DFT results

rSCAN run on wurtzite magnesium selenide finished: energy difference ΔE vs. the rock salt (B1) structure = -19.85 meV atom⁻¹
r²SCAN+rVV10 run on PbS (F-43m) finished: energy difference ΔE vs. the rock salt (B1) structure = 303.7 meV atom⁻¹
SCAN run on hexagonal cadmium telluride (remark: doubtful: it includes the strain energy of another functional's geometry) finished: energy difference ΔE vs. the rock salt (B1) structure = -167.3 meV atom⁻¹
PET-MAD-S 1.6 (machine-learned potential) run on rock-salt PbSe (Fm-3m), started as Pnma (remark: doubtful: it includes the strain energy of another functional's geometry) finished: energy difference ΔE vs. the rock salt (B1) structure = -0.11 meV atom⁻¹
DFT-LDA run on germanium selenide (P6_3mc, #186) (remark: doubtful: it includes the strain energy of another functional's geometry) finished: energy difference ΔE vs. the rock salt (B1) structure = 198.1 meV atom⁻¹
PW91 run on germanium monosulfide (F-43m, #216) (remark: doubtful: it includes the strain energy of another functional's geometry) finished: energy difference ΔE vs. the rock salt (B1) structure = 279.4 meV atom⁻¹
PET-OMAD-S (machine-learned potential) run on YN (P63/mmc), started as wurtzite finished: energy difference ΔE vs. the rock salt (B1) structure = 116.1 meV atom⁻¹
DFT (r2SCAN) run on germanium telluride (P6_3/mmc, #194) finished: energy difference ΔE vs. the rock salt (B1) structure = 62.64 meV atom⁻¹
PET-OMat-S (machine-learned potential) run on CaTe (F-43m) finished: energy difference ΔE vs. the rock salt (B1) structure = 240.1 meV atom⁻¹
TPSS run on barium oxide (P6_3/mmc, #194) (remark: doubtful: it includes the strain energy of another functional's geometry) finished: energy difference ΔE vs. the rock salt (B1) structure = 16.90 meV atom⁻¹
DFT (PBEsol) run on scandium nitride (P6_3/mmc, #194), relaxed from the NiAs structure type finished: energy difference ΔE vs. the rock salt (B1) structure = 350.5 meV atom⁻¹
DFT (PBE) run on WC-type NbN (P-6m2) (remark: doubtful: it includes the strain energy of another functional's geometry) finished: energy difference ΔE vs. the rock salt (B1) structure = -176.3 meV atom⁻¹